First-principles data

Q: What does HSE06 give for monoclinic ZrTa2O6 (space group P21/c)?
A: The enthalpy of formation is -2.98 eV/atom.

Task: estimate the r2SCAN+rVV10 result for orthorhombic Mn2VS3 (space group Immm).
Answer: enthalpy of formation -1.14 eV/atom

Q: What does r2SCAN+rVV10 give for rhombohedral ZnAl4As4Se (space group R3m)?
A: The enthalpy of formation is -0.65 eV/atom.

Q: What does r2SCAN+U give for triclinic Cu3HgO4 (space group P-1)?
A: The enthalpy of formation is -0.67 eV/atom.

Task: estimate the r2SCAN result for trigonal HfAlC (space group P-3).
Answer: enthalpy of formation -0.69 eV/atom

Q: What does r2SCAN+U give for triclinic Fe21Ga7O40 (space group P1)?
A: The enthalpy of formation is -1.77 eV/atom.

Q: What does r2SCAN give for monoclinic Sr2ZnGeS5 (space group P21/c)?
A: The enthalpy of formation is -1.46 eV/atom.

Q: What does r2SCAN+rVV10 give for PtHfTeSe6 (space group P2/m)?
A: The enthalpy of formation is -0.64 eV/atom.